DFT results

Compound & Space group & Case & Method & Remark & E_f [eV] \\
\hline
TiClI2 & Cmcm & neutral Ti vacancy, 32-atom cell, from the pure elements & MACE-MPA-0+D3(BJ) (machine-learned potential) & - & 2.16 \\
Na2NiO2 & Cmc21 & neutral oxygen vacancy (6-fold site), relative to the pure elements, supercell of 30 atoms & HSE06 hybrid DFT & doubtful: it includes the strain energy of another functional's geometry & 4.49 \\
Sr2AlBiO6 & P21/c & neutral oxygen vacancy (site 3 of 3), relative to the pure elements, supercell of 40 atoms & DFT (PBEsol) & - & 1.98 \\
GaAl5As6 & P2 & neutral As interstitial, 24-atom cell, from the pure elements & N12 & doubtful: it includes the strain energy of another functional's geometry & 3.07 \\
HfSn2SiO8 & Immm & neutral oxygen vacancy (next to 1 Si and 2 Sn), relative to the pure elements, supercell of 24 atoms & r2SCAN meta-GGA & - & 3.92 \\
Mo4SSe4Te3 & Cm & neutral Se vacancy (site 2 of 4), 24-atom cell, from the pure elements & r2SCAN+rVV10 & - & 3.51 \\
Ta2Mn3Ge & R-3m & neutral germanium vacancy, relative to the pure elements, supercell of 24 atoms & DFT-LDA & doubtful: it includes the strain energy of another functional's geometry & 4.46 \\
vacancy-ordered double perovskite Rb2ZrCl6 & Fm-3m & neutral Cl interstitial, 36-atom cell, from the pure elements & HSE06 hybrid DFT & doubtful: it includes the strain energy of another functional's geometry & 1.57 \\